Computed values

We ran HSE on Fe at the La position (Fe(La)) in A-type lanthanum oxide (charge 0, spin 5/2, about C3v symmetry, nucleus: Fe with 4 O at 1.90 to 1.93 Å, part of the defect and with the most spin) (remark: transition-metal guests' couplings missed their lab check; the orbital term is left out, and may be large) and found that its ⁵⁷Fe hyperfine coupling constant A_1 (principal values A_1, A_2, A_3 in order of increasing magnitude) is -16.1 MHz, its ⁵⁷Fe hyperfine principal value of intermediate magnitude is -16.1 MHz, its principal ⁵⁷Fe hyperfine coupling constant of largest magnitude is -16.1 MHz and its core-electron contribution to the iron-57 contact hyperfine constant is -28.1 MHz.